1. the gas-phase reaction CH3C(CH2)NCH2 → CH2CNCH2 + CH3: a collision-limit estimate on ωB97M(2)//PBE0-D3(BJ) with Lindemann falloff (remark: not checked against measurements) log k upper limit (base 10, k in s⁻¹) at 300 °C and 100 Pa N$_{2}$ -15.3
2. gas-phase reaction Si3H8 → SiH3SiH + SiH4: a collision-limit estimate on CCSD(T)//PBE0-D3(BJ) with Lindemann falloff (remark: not checked against measurements) log k upper limit (base 10, k in s⁻¹) at 300 °C and 100 Pa N$_{2}$ -2.8